Computed values

We ran HSE on TiAg5 [P4/mmm] (on the lattice of ZrAg5) and found that its calculated band gap is 0.0 eV.
We ran HSE12s on the Ba-Rh-Al compound BaRhAl2 [#166] and found that its calculated band gap is 0.0 eV.
We ran HSE on lanthanum scandium sulfide (LaScS2) [#123] (at the lattice parameters of LaYS2) and found that its calculated band gap is 0.0 eV.
We ran rSCAN on molybdenum tin sulfide (MoSnS4) [#82] (at the lattice parameters of HfSnS4) and found that its calculated band gap is 0.2 eV.
When MgCd2HgS4 [I-42m] (+0.5% biaxial strain in the (001) plane) is calculated with rev-vdW-DF2, the calculated band gap is 1.0 eV.
We ran DFT-LDA on NbTa2C2 [R-3m] (on the lattice of NbV2C2) and found that its calculated band gap is 0.0 eV.
We ran optB86b-vdW on Ba4PoTe3 [#221] and found that its calculated band gap is 1.5 eV.
We ran GGA-PBEsol on scandium silicide (ScSi2) [#191] and found that its calculated band gap is 0.0 eV.
We ran r²SCAN on the Pt-Pb compound Pt5Pb [#65] (at the lattice parameters of Pt5Ga) and found that its calculated band gap is 0.0 eV.
We ran CAM-B3LYP on RbCuTe [P-6m2] (on the lattice of KCuTe) and found that its calculated band gap is 4.4 eV.
When Ge3S5Te [P31m] is calculated with DFT-LDA, the calculated band gap is 0.0 eV.
When zirconium titanium selenide (Zr3TiSe8) [#166] is calculated with HSE06+D3(BJ), the calculated band gap is 0.6 eV.